When Cs4CdSb2 [R-3m] is calculated with PBE, the heat of formation is -0.5 eV per atom. We ran r²SCAN on orthorhombic LiNbN2 [Pnma] and found that its ρ_calc is 4.50 g cm⁻³, its formation energy ΔEcp relative to the most competing phases is -47 meV/atom and its E_coh per atom is 5.54 eV per atom. When LiSr2Be2N3 [C2/c] is calculated with PBE, the heat of formation is -0.8 eV per atom. We ran r²SCAN on LuBe2F7 [C2/m] and found that its magnetization M is 0.0 μB per atom. When tetragonal MgIn3 [P4/mmm] is calculated with PBE, the cell volume per atom is 26 Å^3/atom. We ran r²SCAN on orthorhombic Th3Co2Ga4Ge3 [Cmmm] and found that its cell volume per atom is 20 Å^3/atom. When tetragonal K2HgSiTe4 [I-42m] is calculated with HSE06, the calculated bandgap is 1.6 eV. We ran PBE on Ba2PbTiO6 [Fm-3m] and found that its magnetization M is 0.0 μB per atom.